First-principles data

Ta5VN6 (space group P-6, hexagonal)
functional: MACE-MPA-0 (machine-learned potential)
volume per atom: 10.9 Å³ per atom

ZrGeO4 (space group I-4m2), (100) surface, 3.9 Å film
functional: GGA-PBEsol
remark: doubtful: it includes the strain energy of another functional's geometry
specific surface energy: 0.81 J m-2

Al2NP (space group P3m1, trigonal), neutral O at an interstitial site, under -2% of biaxial strain in the (0001) plane (on the ordered crystal's own axes), 36-atom cell, from the pure elements
functional: r²SCAN
remark: doubtful: it includes the strain energy of another functional's geometry
E_f: -2.09 eV

NbMo2 (space group P-3m1)
functional: SevenNet-0 (machine-learned potential)
bulk modulus B_0: 236 GPa

ordered CdTe0.75S0.25 (space group P-43m, cubic)
functional: GGA-PBEsol
D_calc: 5.726 g/cm3
mean NN distance: 2.651 angstrom
unit cell dimension a: 6.306 angstrom
average distance d_avg from Te to the 4 nearest atoms: 2.789 angstrom

AlIn3N4 (space group P-43m)
functional: PBE+D2
mixing enthalpy with respect to F-43m InN and F-43m AlN: 37.78 meV/atom

strontium hexaboride(110) surface (space group Pm-3m, cubic), 5.9 Å film
functional: PBE+D3(BJ)
WF: 4.79 eV
experiment: SrB6 (Pm-3m): work function 2.67 eV (thermionic emission)

MgZn2O3 (space group P3m1), Mn substituting for Zn (site 1 of 4), 1 in 12
functional: PBEsol0
calculated gap between the highest occupied and lowest unoccupied levels: 2.622 eV
net μ_spin per cell: 5 Bohr magnetons
maximum site-projected spin moment: 4.470 Bohr magnetons

moissanite-6H (silicon carbide), Al at the Si position (site 1 of 3), 1 in 24
functional: GGA-PBE
substitution energy: 1.64 eV

SnPtS4 (space group Imma), (110) surface, 5.1 Å film
functional: GGA-PBEsol
mean NN distance: 2.345 angstrom
z_max − z_min of the slab's atomic positions: 3.079 angstrom
shortest interatomic distance d_min: 2.304 angstrom

Na2H6SeSO10 (space group P1)
functional: r²SCAN
volume per atom: 11.1 Å³ per atom

BaSrPt2Sb6 (space group Amm2, orthorhombic)
functional: r²SCAN
remark: doubtful
D(E) averaged from about 0.2 eV below to about 0.2 eV above E_F: 0.528 states/eV per atom